First-principles data

According to r2SCAN, Pd3CuIn2 (P4/mmm) has an average volume per atom of 16.0 Å^3/atom. According to rVV10, WMo3Te8 (Imm2) (+1.5% biaxial strain in the (010) plane) has an average volume per atom of 27.2 Å^3/atom. At the PET-OMat-S (machine-learned potential) level, Cu4SnSb10 (R3m) shows an average volume per atom of 32.9 Å^3/atom. At the optB86b-vdW level, MgIrZn2 (I4/mmm) shows an average volume per atom of 14.5 Å^3/atom.